Computed values

formula & space group & case & functional & remark & result \\
\hline
protactinium dioxide & Fm-3m, #225 & (311) facet, film thickness 8.1 Å & r²SCAN+D4 & - & density of states within about 0.2 eV of the Fermi energy 1.201 states/eV per atom \\
UAsS & P4/nmm & (001) surface, 7.9 Å film & DFT-r2SCAN & - & density of states within about 0.2 eV of the Fermi energy 0.713 states/eV per atom; spin polarization near the Fermi level 83.69 %; max. atomic spin moment m$_{s}$ 2.540 μB \\
NbW$_{2}$ & P-3m1, #164 & (10-10) facet, film thickness 11.7 Å & DFT-PBEsol & - & density of states within about 0.2 eV of the Fermi energy 0.634 states/eV per atom \\
Mg$_{3}$La$_{4}$Co$_{2}$ & P2/m, #10 & - & DFT-HSE06 & - & density of states within about 0.2 eV of the Fermi energy 0.774 states/eV per atom \\
MgIrAgIn & F-43m, #216 & (110) facet, film thickness 4.6 Å & v2-sregTM & - & density of states within about 0.2 eV of the Fermi energy 0.538 states/eV per atom \\
Ru$_{3}$Ni & P-6m2, #187 & (11-20) facet, film thickness 6.7 Å & optB86b-vdW & - & density of states within about 0.2 eV of the Fermi energy 1.461 states/eV per atom \\
CmPd$_{3}$ & - & film, in (111) orientation,, ~7 Å thick, outermost Cm replaced by Hf & DFT-HSE06 & - & density of states within about 0.2 eV of the Fermi energy 0.342 states/eV per atom; spin polarization near the Fermi level 5.28 %; max. atomic spin moment m$_{s}$ 6.749 μB \\
Hf2PdNi3Al2 & P3m1 & (11-20) surface, 4.1 Å film & r²SCAN+rVV10 & - & density of states within about 0.2 eV of the Fermi energy 0.718 states/eV per atom \\
MgYZn & P-62m, #189 & - & BLYP & - & density of states within about 0.2 eV of the Fermi energy 0.846 states/eV per atom \\
V2Fe & P-3m1 & (11-20) surface, 8.1 Å film & BEEF-vdW & - & density of states within about 0.2 eV of the Fermi energy 1.121 states/eV per atom \\
V$_{8}$Ru & I4/mmm, #139 & - & r²SCAN+SOC & - & density of states within about 0.2 eV of the Fermi energy 1.202 states/eV per atom \\
Sc$_{2}$FeAg & P4/mmm, #123 & - & rMS-RPBEl & - & density of states within about 0.2 eV of the Fermi energy 0.473 states/eV per atom; average v$_{F}$ 5.024 10⁵ m/s \\
MgScAu$_{2}$Si$_{2}$ & P-6m2, #187 & (11-20) facet, film thickness 6.3 Å & HSEsol+SOC & - & density of states within about 0.2 eV of the Fermi energy 0.203 states/eV per atom \\
RuNi4Ga5 & P4/mmm & (110) surface, 6.2 Å film & r²SCAN-L & - & density of states within about 0.2 eV of the Fermi energy 0.579 states/eV per atom \\
Ti$_{2}$TaCo$_{3}$ & Imma, #74 & (001) facet, film thickness 17.6 Å & DFT-HSE06 & - & density of states within about 0.2 eV of the Fermi energy 0.362 states/eV per atom \\
Hf8Al & I4/mmm & (001) surface, 6.4 Å film & DFT-r2SCAN & - & density of states within about 0.2 eV of the Fermi energy 1.027 states/eV per atom \\
NbWSSe$_{3}$ & Pmn2$_{1}$, #31 & atomically thin sheet, 2 monolayers & optB88-vdW & - & density of states within about 0.2 eV of the Fermi energy 0.464 states/eV per atom \\
PtB & I4/mmm & (100) surface, 5.7 Å film & DFT-PBEsol & doubtful & density of states within about 0.2 eV of the Fermi energy 0.258 states/eV per atom \\
hcp Hf & P63/mmc & (0001) surface, 7.5 Å film & DFT-PBEsol & - & density of states within about 0.2 eV of the Fermi energy 1.750 states/eV per atom \\
YAg$_{2}$In & - & film, in (110) orientation,, approximately 10 Å thick, with Au on the outermost Ag sites & DFT-HSE06 & - & density of states within about 0.2 eV of the Fermi energy 0.360 states/eV per atom \\
Co$_{3}$Pt$_{3}$Ni$_{2}$ & Immm, #71 & (010) facet, film thickness 9.3 Å & DFT-HSE06 & doubtful: the cells may be in different spin or electronic states, so their differences needn't come from the stated change & density of states within about 0.2 eV of the Fermi energy 0.271 states/eV per atom; spin polarization near the Fermi level -13.39 %; max. atomic spin moment m$_{s}$ 2.464 μB \\
Ti$_{2}$VSi$_{6}$ & C222, #21 & (001) facet, film thickness 12.9 Å & DFT-PBEsol & - & density of states within about 0.2 eV of the Fermi energy 0.560 states/eV per atom \\
Zr4NbN4 & I4/m & (100) surface, 14.1 Å film & DFT-r2SCAN & - & density of states within about 0.2 eV of the Fermi energy 0.384 states/eV per atom \\
NbMnFeAl & F-43m, #216 & (110) facet, film thickness 4.2 Å & r²SCAN+SOC & - & density of states within about 0.2 eV of the Fermi energy 0.638 states/eV per atom; max. atomic spin moment m$_{s}$ 3.097 μB; highest atom-resolved orbital moment m$_{L}$ in absolute value 0.045 μB \\